Calculated properties

r²SCAN+U run on KFePdF6 [P312] finished: formation energy from the elements = -2.33 eV atom⁻¹
r2SCAN run on VSi2 [Fddd] finished: formation energy from the elements = -0.44 eV atom⁻¹; vs experimental value: VSi2 (P6222): formation enthalpy -125.52 kJ/mol, or -0.43364 eV/atom (298 K)
r2SCAN run on Gd12Ru2Cu3Ag2 [Imm2] finished: formation energy from the elements = -0.15 eV atom⁻¹
r²SCANh run on MgBeH4 [C222_1] finished: formation energy from the elements = -0.15 eV atom⁻¹
r2SCAN run on RbCuSb2Te4 [Cmcm] finished: formation energy from the elements = -0.33 eV atom⁻¹
r²SCAN+U run on CrF3 (chromium(III) fluoride) [I4_132] finished: formation energy from the elements = -2.94 eV atom⁻¹; vs experimental value: CrF3 (R-3c): formation enthalpy -1173 kJ/mol (298 K)
r2SCAN run on Rb2NaTaS4 [Fddd] finished: formation energy from the elements = -1.42 eV atom⁻¹
HSE06 run on Cs2BaF4 [I-42d] finished: formation energy from the elements = -3.20 eV atom⁻¹